Calculated properties

DFT (r2SCAN) predicts that Si substituting for Al at the (211) twin boundary in θ-CuAl2 (GB solute coverage = 1.36 atoms nm⁻²) (remark: not checked against measurements; may include another fault beside the boundary) has a segregation energy from the same sort of site in bulk CuAl2 (negative if bound) (most stable site) of -0.09 eV.